Computed values

Compound	Symmetry	Case	Functional	Remark	Result
RhAl	Pm-3m	gallium diffusion by exchange with a vacancy, on Al's site, paired with a vacancy of Al	PBEsol on r2SCAN geometries	not checked against measurements; activation energies built on it missed their lab check	barrier to long-range 3D migration 2.14 eV; highest transition-state energy among the impurity hops, referenced to the ground-state impurity–vacancy complex 1.79 eV
exchange reaction WH(O)Cl3(g) + AlH3(g) → WH2(O)Cl2(g) + AlH2Cl(g)	-	-	ωB97X-D3(BJ)	-	r(W–Cl) of the reacting bond in the first reactant 2.27 Å; MBO of the reacting W–Cl bond in reactant 1 1.13; Hirshfeld partial charge on the W atom of the first reactant 0.64 e; length of the reacting Al–H bond in the second reactant 1.59 Å; Mayer bond order of the reacting Al-H bond in the second reactant 0.95; Al Hirshfeld charge (reactant 2) 0.49 e
zinc-blende InP	F-43m	B on In's site next to interstitial H, charge +1, C3v symmetry, local vibrational mode: the 2nd highest of 10, 2-fold degenerate	PBEsol at r2SCAN's lattice	-	harmonic mode frequency ω (64-site supercell, Brillouin zone sampled at one point) 646 cm⁻¹
H-covered InP(001)-2×2	-	neutral O atom on P's site, one H on each dimer, 1.39 nm² cell	rev-vdW-DF2//r2SCAN+rVV10	r2SCAN+rVV10 missed its lab check; a structure isn't fully relaxed	segregation energy from the ninth atomic layer to the top atomic layer (a threefold site next to one anion) (negative if favourable) -0.43 eV